Simulation summary

perovskite CaTiO3 with 1 Sc for Ti and 1 F for O in 8 formula units, lowest arrangement found, stress-free, space group P1, pseudocubic axes a ≤ b ≤ c by PBEsol (remark: the same calculation in r2SCAN+rVV10 missed its lab check; functionals disagree on how polar it is; the cell is polar, so this may be a frozen ferroelectric's response) -> soft-mode frequency ωs in the a direction 85 1/cm, soft-mode frequency (E ∥ b) 73 1/cm, soft-mode frequency (E ∥ c) 85 1/cm, relative contribution of the soft mode to the lattice dielectric constant along a 0.36, fraction of the b-axis ionic permittivity due to the soft mode 0.52, relative weight of the soft mode in the phonon part of the permittivity (E ∥ c) 0.21
RP-phase Sr2TiO4, (001) film at -3% biaxial strain, space group Cmce, the ideal Ruddlesden-Popper cell's axes a ≤ b by PBEsol (remark: the same calculation in r2SCAN+rVV10 missed its lab check; r2SCAN+rVV10 missed a lab check of how strain shifts anatase's soft mode) -> soft-mode frequency ωs in the a direction 139 1/cm, soft-mode frequency (E ∥ b) 139 1/cm, soft-mode frequency (E ∥ c) 220 1/cm, relative contribution of the soft mode to the lattice dielectric constant along a 0.10, fraction of the b-axis ionic permittivity due to the soft mode 0.10, relative weight of the soft mode in the phonon part of the permittivity (E ∥ c) 0.36